Q: What does GGA-PBEsol give for the (112̄0) trigonal Al₃NP₂ surface (P3m1, trigonal) (3.6-Å-thick slab)?
A: The ionization potential is 5.70 eV.

Q: What does PBE+D3(BJ) give for a two-dimensional (2D) nanosheet of monoclinic In₄Se₃S (Pm, monoclinic) (1 monolayer) (remark: doubtful)?
A: The ionization potential is 6.04 eV.

Task: estimate the WC result for the (112̄0) rhombohedral Zn₂AsBr surface (R3m, rhombohedral) (10.1-Å-thick slab).
Answer: ionization potential 4.97 eV

In the lab, TiO2 (phase not stated) shows an ionisation energy of 7.3 eV.
Task: estimate the GGA-PBEsol result for the (100) TiO₂-B surface (11.8-Å-thick slab).
Answer: ionization potential 7.55 eV

Q: What does r²SCAN give for the (010) monoclinic Li₂ZrO₃ surface (4.5-Å-thick slab)?
A: The ionization potential is 4.92 eV.

Task: estimate the PBE+D3(BJ) result for the (101̄1) beta-quartz BeF₂ surface (6.6-Å-thick slab).
Answer: ionization potential 9.34 eV

Q: What does HSE give for a two-dimensional (2D) nanosheet of As₄Se₅S?
A: The ionization potential is 6.16 eV.

Q: What does HSE06@PBE give for the (112̄0) trigonal Ga₂PAs surface (P3m1, trigonal) (7.8-Å-thick slab)?
A: The ionization potential is 5.72 eV.

In the lab, PbS (Fm-3m) shows an ionisation energy of 5 eV (photoemission threshold).
Q: What does HSE give for the (001) surface plane of galena (PbS) (11.7-Å-thick slab)?
A: The ionization potential is 4.59 eV.

Q: What does GGA-PBEsol give for the (100) tetragonal SnGeO₄ surface (P4̄2₁m, tetragonal) (9.2-Å-thick slab)?
A: The ionization potential is 8.03 eV.

Q: What does GGA-PBEsol give for the (010) monoclinic Ge₂BiSbTe₅ surface (Cm, monoclinic) (12.1-Å-thick slab)?
A: The ionization potential is 4.59 eV.

Q: What does HSE give for a (001)-oriented slab of SiO₂ (~8 Å thick, outermost Si replaced by Ge)?
A: The ionization potential is 7.59 eV.